HfZr<sub>3</sub>Se<sub>8</sub> (space group P-4m2) by vdW-DF-cx => hole effective mass (harmonic mean over directions) 0.276 m0
CuAlTe<sub>2</sub>, sheet, uniaxial strain of +6% in the sheet plane, transverse to the shortest primitive vector, no Poisson relaxation by DFT (PBEsol) => hole effective mass (harmonic mean over directions) 0.374 m0, elastic strain energy 23.92 meV/atom, uniaxial stress (tension positive) 2.968 N/m
PbCd5S2Se4 (space group Cm) by DFT (PBEsol) (remark: doubtful) => hole effective mass (harmonic mean over directions) 0.900 m0
ZrCoP (space group F-43m) by DFT (PBE) => hole effective mass (harmonic mean over directions) 1.235 m0, Voigt–Reuss–Hill shear modulus 83.42 GPa, Young's modulus E in the Hill approximation 214.7 GPa, elastic modulus C<sub>11</sub> 291.4 GPa, elastic modulus C<sub>12</sub> 106.2 GPa
La<sub>3</sub>YO<sub>6</sub> (space group Pm), ε<sub>biax</sub> = -1% in the (001) plane by BLYP (remark: doubtful) => hole effective mass (harmonic mean over directions) 2.463 m0
Al<sub>4</sub>P<sub>2</sub>AsSb (space group Pmm2) by DFT-LDA => hole effective mass (harmonic mean over directions) 0.370 m0
Sc<sub>2</sub>Se<sub>2</sub>Te, sheet, ε<sub>biax</sub> = +1.5% in plane by GLLB-SC => hole effective mass (harmonic mean over directions) 0.384 m0
Ba1 Hf2 O6 Sr1 (space group No. 123), P = 6 GPa by DFT (PBE) (remark: doubtful) => hole effective mass (harmonic mean over directions) 1.242 m0
SnSiO4 (space group Cmmm), +6.75% shear strain between [001] and [010] by DFT-LDA => hole effective mass (harmonic mean over directions) 1.275 m0, elastic strain energy 11.76 meV/atom, σ<sub>shear</sub> 5.761 GPa
MgGeO<sub>2</sub> (space group Cmc2<sub>1</sub>) by DFT-LDA => hole effective mass (harmonic mean over directions) 0.957 m0
GaBPSb (space group P3m1) by GLLB-SC => hole effective mass (harmonic mean over directions) 0.248 m0
K<sub>3</sub>Mo<sub>2</sub>O<sub>7</sub>Cl (space group P6<sub>3</sub>/mmc) by DFT (PBEsol) (remark: doubtful) => hole effective mass (harmonic mean over directions) 8.358 m0